Simulation summary

compound	symmetry	case	functional	remark	result
B3 beryllium sulfide	-	-	PBEsol+D3(BJ)-ATM	-	average ε<sub>∞</sub> 5.425; directionally averaged long-wavelength refractive index 2.329; birefringence (n<sub>e</sub> − n<sub>o</sub>) 0.000
VCoSi	F-43m	-	PBEsol	without LO-TO splitting	highest-frequency Γ mode without LO–TO splitting 374 1/cm
Ba<sub>2</sub>TiMnO<sub>6</sub>	P4/mmm, #123	-	PET-OMat-S (machine-learned potential)	not the ground state	bulk modulus B<sub>0</sub> 136 GPa
GeSe (germanium selenide)	-	two-dimensional crystal, uniaxial strain ε<sub>xx</sub> = +2.4%, x ∥ shortest lattice vector	LDA	-	E<sub>vac</sub> − E<sub>VBM</sub> 4.78 eV
MnCoAs<sub>4</sub>	P2/m, #10	ε<sub>biax</sub> = -2% in the (001) plane	LDA	-	density of states N(E) averaged over approximately E<sub>F</sub> ± 0.2 eV 0.443 states/eV per atom; electron spin polarization in an energy window around E<sub>F</sub> -49.10 %; largest on-site spin moment 0.541 μB
Ca<sub>2</sub>PtZn	Amm2, #38	-	LDA	-	density of states N(E) averaged over approximately E<sub>F</sub> ± 0.2 eV 0.564 states/eV per atom; mean Fermi speed 4.848 10⁵ m/s
Sr3VRhO6	R-3c	-	PBE+U	-	largest on-site spin moment 1.880 μB
KSrHfBiO<sub>6</sub>	F-43m, #216	+1.5% biaxial (111) strain at constant perpendicular cell length	PBE	-	strain-induced change in total energy 5.711 meV per atom; mean in-plane normal stress in the tension-positive convention 4.398 GPa